First-principles data

crystal; space group; system; functional; remark; result
SbSeCl; R-3m; two-dimensional crystal, 5 monolayers; HSE06+D3; -; mean electron effective mass 0.19 electron masses
Ca₂Zn₃InGa₄; C222; Zr replacing Ca, 1 out of 6; r²SCAN; -; density of states within about 0.4 eV of the Fermi level 0.252 states/eV per atom
Cu2HgGeS2Se2; Fmm2; In substituting for Hg, 1 in 4; optPBE-vdW; doubtful: it includes the strain energy of another functional's geometry; substitution energy -0.47 eV
BZO; Imma; Bi replacing Zr, 1 out of 8; HSE; -; calculated gap between filled and empty levels 0.000 eV
Lu₂ScAlO₆; R3; Hf replacing Sc, 1 out of 4; HSE; -; "calculated widest gap near the Fermi level 4.146 eV; calculated gap between filled and empty levels 1.362 eV; net spin moment of the cell 1 μB; largest spin moment on one atom 0.097 μB"
MnRh₂Ga; Fm-3m; (110) slab, 4.2-Å-thick slab; r²SCAN; doubtful; net magnetic moment 1.16 μB per atom
CaCo₄In₆; I-42m; (001) slab, 9.5-Å-thick slab; HSE; -; work function 4.43 eV
Hf7ZrC2N2; C2; -; vdW-DF-cx; doubtful: it includes the strain energy of another functional's geometry; formation energy -1.10 eV per atom
Sc₃Pd₂In₃; P-62m; (10-10) slab, 19.2-Å-thick slab; optB88-vdW; -; density of states within about 0.2 eV of the Fermi level 0.743 states/eV per atom
YCuMnGe₂; I-4m2; neutral vacant Cu site, 25 atoms per supercell, pure elements as reference; HSE; doubtful: it includes the strain energy of another functional's geometry; formation energy 1.04 eV
Fe₂PtNi₆; C2/m; -; BEEF-vdW; -; "density of states within about 0.4 eV of the Fermi level 1.010 states/eV per atom; spin polarisation near the Fermi level -57.74 %; largest spin moment on one atom 2.817 μB"
ordered In₀.₇₅Ga₀.₂₅Te₀.₂₅Se₀.₇₅; Pm; -; r2SCAN+D3(BJ); -; hole mass (harmonic mean over directions) 0.235 m_e
ordered Rb₁.₅K₀.₅CuP; Pm; neutral vacant P site (8-fold site), 32 atoms per supercell, pure elements as reference; MACE-MPA-0 (machine-learned potential); -; formation energy 2.96 eV
YSc₂Al; P4mm; (110) slab, 7.0-Å-thick slab; BEEF-vdW; doubtful: it includes the strain energy of another functional's geometry; surface energy 1.16 J/m²
Na10LiCuAs4; P2/m; -; r²SCAN; doubtful: it includes the strain energy of another functional's geometry; formation energy -0.51 eV per atom
Sr₂VInAl₂S₈; P-42m; -; PET-OMat-S (machine-learned potential); -; formation energy -1.26 eV per atom
Pt₇In; Fm-3m; Ge replacing In, 1 out of 4; GGA-PBEsol; -; substitution energy 0.23 eV
SrNiTeO₆; P312; neutral interstitial H atom, 27 atoms per supercell, pure elements as reference; optB86b-vdW; doubtful: it includes the strain energy of another functional's geometry; formation energy -0.48 eV
W₂Mo₅; I4/mmm; -; PET-MAD-S 1.6 (machine-learned potential); -; "shear modulus (Hill average) 101.3 GPa; Young's modulus (Hill average) 259.6 GPa; elastic constant C11 336.4 GPa; elastic constant C12 129.4 GPa; elastic constant C13 129.6 GPa; elastic constant C33 335.6 GPa"
ordered In₀.₆₂₅Al₀.₃₇₅P₀.₁₂₅Sb₀.₈₇₅; Pm; Bi replacing Sb (site 4 of 7), 1 out of 14; mBEEF; doubtful: it includes the strain energy of another functional's geometry; substitution energy 0.46 eV
LaSnBi2; P4/mmm; neutral Bi interstitial, 32-atom cell; WC; -; density of states within about 0.4 eV of the Fermi level 0.522 states/eV per atom
SrMg5Te2Se4; C2; -; GGA-PBEsol; -; formation energy -1.20 eV per atom
VRu₃Ge₂; P4/mmm; (101) slab, 8.5-Å-thick slab; r²SCAN; -; net magnetic moment 0.00 μB per atom
CaMnP2O7; P-1; -; PBEsol+DMFT; -; "largest lasting moment of a d shell in the paramagnet 4.873 μB; largest instantaneous moment of a d shell 4.885 μB"